First-principles data

AuCa2Sr2 in C2/m, #12, neutral Au vacancy (VAu), 30-atom host supercell / r2SCAN / mean outward shift of the defect site's first shell of neighbours: -0.030 Å / largest shift of a host atom: 0.220 Å
Ag2CoSe8Sn3 in R-3m, #166, neutral Sn vacancy (VSn), 28-atom host supercell / PBEsol / mean outward shift of the defect site's first shell of neighbours: -0.156 Å / largest shift of a host atom: 0.427 Å
Ag2SSe3SiSr in P1, #1, neutral Se vacancy (VSe) (site 3 of 3), 32-atom host supercell / HSE06 / mean outward shift of the defect site's first shell of neighbours: -0.576 Å / largest shift of a host atom: 1.561 Å
Al4AuPdY2 in Amm2, #38, neutral Y vacancy (VY) (next to 10 Al, 2 Au, 3 Pd and 2 Y), 32-atom host supercell / r2SCAN / mean outward shift of the defect site's first shell of neighbours: -0.046 Å / largest shift of a host atom: 0.184 Å
Fe3Ni4Pt in I4/mmm, #139, neutral antisite Ni on the Pt sublattice (NiPt), 32-atom host supercell / r2SCAN / mean outward shift of the defect site's first shell of neighbours: -0.044 Å / largest shift of a host atom: 0.049 Å
ZnAl2SeTe3 in P1, neutral Zn vacancy, 35-atom cell / r2SCAN / mean outward shift of the defect site's first shell of neighbours: -0.098 Å / largest shift of a host atom: 0.483 Å
Y2NCl3 in Pbcn, neutral N vacancy, 24-atom cell / r2SCAN / mean outward shift of the defect site's first shell of neighbours: 0.054 Å / largest shift of a host atom: 0.192 Å
CaK2O4Sn in P2/m, #10, neutral antisite Ca on the Sn sublattice (CaSn), 32-atom host supercell / r2SCAN / mean outward shift of the defect site's first shell of neighbours: 0.223 Å / largest shift of a host atom: 0.277 Å
AlAsB5P5 in Pm, #6, neutral B vacancy (VB) (site 5 of 5), 24-atom host supercell / r2SCAN / mean outward shift of the defect site's first shell of neighbours: 0.017 Å / largest shift of a host atom: 0.244 Å
GeN2Zn in R3m, #160, neutral Ge vacancy (VGe), 28-atom host supercell / r2SCAN / mean outward shift of the defect site's first shell of neighbours: 0.304 Å / largest shift of a host atom: 0.431 Å
MnO4Pd in P21/c, #14, neutral O vacancy (VO) (next to 2 Mn and 1 Pd), 36-atom host supercell / r2SCAN / mean outward shift of the defect site's first shell of neighbours: 0.059 Å / largest shift of a host atom: 0.202 Å
Ba2GaPt3 in Pmm2, #25, neutral Pt vacancy (VPt) (next to 3 Pt), 24-atom host supercell / r2SCAN / mean outward shift of the defect site's first shell of neighbours: 0.199 Å / largest shift of a host atom: 0.306 Å
ZrCoNiZn in F-43m, neutral Zr vacancy, 32-atom cell / PBEsol / mean outward shift of the defect site's first shell of neighbours: -0.202 Å / largest shift of a host atom: 0.245 Å
Al2FeMn in P4/mmm, #123, neutral antisite Fe on the Mn sublattice (FeMn), 32-atom host supercell / r2SCAN (remark: doubtful) / mean outward shift of the defect site's first shell of neighbours: -0.033 Å / largest shift of a host atom: 0.083 Å
HfP3Y2 in I4/mmm, #139, neutral antisite Hf on the Y sublattice (HfY), 30-atom host supercell / r2SCAN / mean outward shift of the defect site's first shell of neighbours: -0.095 Å / largest shift of a host atom: 0.102 Å
Al3In5P7Sb in Pm, #6, neutral antisite Al on the In sublattice (AlIn) (site 2 of 5), 32-atom host supercell / r2SCAN / mean outward shift of the defect site's first shell of neighbours: -0.133 Å / largest shift of a host atom: 0.152 Å